Calculated properties

Calculations on B2GaNP2 in P3m1, No. 156 with DFT-HSE06 yield a bulk elastic modulus of 174 GPa. Calculations on AlKTe2 in P42/m, No. 84 (+1.5% biaxial strain in the (001) plane) with M08-SO yield a computed direct band gap of 4.857 eV. Calculations on CdHg3Te7Zn3 in R3m, No. 160 with DFT-HSE06 yield a strong-absorption onset (α = 10 μm⁻¹) of 2.202 eV, a reflectance R at λ = 589 nm of 29.51 %, an optical constant n at 589 nm of 3.322, an extinction coefficient k at 589 nm of 0.414, an optical constant n at 193 nm of 1.954 and an extinction coefficient k at 193 nm of 1.973. With DFT-PBEsol, we obtain for Na4CdAs2 in R-3m a computed direct band gap of 0.584 eV.